Calculations on Pd1 Si3 Sr1 (Fmm2, #42) with r2SCAN yield a N(E) within ~0.4 eV of E_F of 0.298 states/eV per atom.
With PBEsol, we obtain for In-site Sn (10-fold site) in Ba1 In9 Ir2 (P6/mmm, #191) (1 in 18) a N(E) within ~0.4 eV of E_F of 0.321 states/eV per atom.
Calculations on Al8 Cu1 Rh2 (C2/m, #12) with PBEsol yield a N(E) within ~0.4 eV of E_F of 0.297 states/eV per atom, a Hill shear modulus of 53.29 GPa, a Hill Young's modulus E_H of 140.3 GPa, a ν_H of 0.317, a polycrystalline longitudinal sound velocity of 6.358 km s⁻¹ and a transverse sound velocity v_t of the polycrystalline aggregate of 3.295 km s⁻¹.
With r2SCAN+rVV10, we obtain for Sr substituting for La (20-fold site) in LaCo4B (P6/mmm) (1 in 6) a N(E) within ~0.4 eV of E_F of 0.808 states/eV per atom, a spin polarisation of the electronic states near the Fermi level of -54.69 %, a total spin moment per cell of 25.54 μB and a largest local magnetic moment (spin contribution) of 1.957 μB.
Calculations on Mg2 Pd3 Pt1 (Cmmm, #65) with HSE06 yield a N(E) within ~0.4 eV of E_F of 0.311 states/eV per atom.
With HSE06, we obtain for a neutral Al vacancy (site 3 of 3) in Ca2PtPd3Al4 (P-4m2) (30-atom cell) a N(E) within ~0.4 eV of E_F of 0.357 states/eV per atom.
Calculations on Fe-site Al in Ca1 Fe1 Mn1 Si2 (I4̄m2, #119) (1 in 5) with HISS yield a N(E) within ~0.4 eV of E_F of 0.312 states/eV per atom, a spin polarisation of the electronic states near the Fermi level of -10.22 %, a total spin moment per cell of 29.5 μB and a largest local magnetic moment (spin contribution) of 3.929 μB.
Calculations on Mn1 Si1 Ta4 (P4/mcc, #124) with r2SCAN yield a N(E) within ~0.4 eV of E_F of 0.928 states/eV per atom.